DFT results

tetragonal PtCo3Al4 (space group #123); r²SCAN; length of lattice vector a: 2.802 Å; c: 12.26 Å; mass per unit volume: 8.277 g/cm3; nearest-neighbor distance averaged over all atoms: 2.479 Å; mean separation ⟨d⟩ between cobalt and its 8 closest neighbors: 2.451 Å
Zr2CuSi4 (space group Cmcm), Hf substituting for Zr (10-fold site), 25% Hf; r²SCAN; length of lattice vector a: 3.682 Å; lattice constant b: 32.91 Å; c: 3.668 Å; doped-site bond distance d_avg, averaged over the 10 nearest neighbours: 2.793 Å; relative change in volume per atom: -0.784 %